DFT results

| Formula | Space group | Case | experiment | Functional | ΔE_f [eV per atom] |
|---|---|---|---|---|---|
| CaAg2VO4 | P-1 | non-spin-polarized | - | r2SCAN+U | -2.01 |
| Nb3V2Ge | C2 | - | - | DFT (r2SCAN) | -0.26 |
| Sr2Mg3O5 | C2/m | - | - | DFT (r2SCAN) | -2.90 |
| SrMn2Co2Ga2Ge2 | P4mm | - | - | DFT (r2SCAN) | -0.28 |
| LiThNpO6 | Pbcn | - | - | DFT (r2SCAN) | -2.99 |
| KMn2AsTe | I4mm | - | - | r2SCAN+rVV10 | -0.75 |
| Fe2Pd3CuAl6 | P-3m1 | - | - | DFT (r2SCAN) | -0.55 |
| Ti2MoAl | Fm-3m | - | - | DFT (r2SCAN) | -0.35 |
| ScFeRu2 | Fm-3m | - | - | DFT (r2SCAN) | -0.20 |
| TiSnO2 | R-3m | - | - | r2SCAN+U+rVV10 | -2.26 |
| Os3CuAl6 | P4/mmm | - | - | DFT (r2SCAN) | -0.54 |
| LiMg2Fe3Te6 | P-31m | - | - | DFT (r2SCAN) | -0.41 |
| YIn3N4 | Pmn2_1 | - | - | DFT (r2SCAN) | -0.50 |
| HP-Bi2O3 | P31c | - | Bi2O3 (P21/c): formation enthalpy -573.9 kJ/mol | DFT (r2SCAN) | -1.25 |
| SrYGaTe4 | Pnma | - | - | DFT (r2SCAN) | -1.28 |
| Gd2IrO5 | P4/ncc | - | - | DFT (r2SCAN) | -2.66 |